DFT results

When In2Si2S3O3 (space group #1) (+2% strain along [001], no Poisson relaxation) is calculated with PET-MAD-S 1.6 (machine-learned potential) (remark: without LO-TO splitting), the highest zone-center phonon frequency is 830 cm⁻¹.
We ran SevenNet-0 (machine-learned potential) on Ir2PdLi3 (space group Cmmm) (remark: without LO-TO splitting) and found that its highest zone-center phonon frequency is 479 cm⁻¹.